Computed values

| compound | space group | method | result |
|---|---|---|---|
| Sr2UMgO6 | Fm-3m | DFT-r2SCAN | K0 123 GPa |
| Ta5Bi | Cmmm, #65 | DFT-HSE06 | calculated band gap 0.00 eV |